Calculated properties

SrSiH6 in R-3m, temperature: 300, doping: 19; a relaxation time of 10 fs in r2SCAN with spin-orbit coupling; peak thermoelectric power factor (PF) for electrons at room temperature with a constant relaxation time of 10 fs: 2.7 μW/(cm K²); maximum p-type power factor at room temperature (τ = 10 fs): 48.9 μW/(cm K²)
HfOS in R-3m, temperature: 300, doping: 20; a relaxation time of 10 fs in r2SCAN with spin-orbit coupling; peak thermoelectric power factor (PF) for electrons at room temperature with a constant relaxation time of 10 fs: 17.6 μW/(cm K²); maximum p-type power factor at room temperature (τ = 10 fs): 12.0 μW/(cm K²)